Task: estimate the MACE-MPA-0 (machine-learned potential) result for Ag3Cd2AsO6 [C2/m].
Answer: lowest q = 0 optical phonon frequency ν<sub>opt</sub> (minus sign if imaginary) 36.36 1/cm

Task: estimate the HSE06 hybrid DFT result for Mn<sub>4</sub>Co<sub>3</sub>Ni [Amm2] (on the lattice of Ti4Co3Ni).
Answer: magnetization M 2.65 μ_B/atom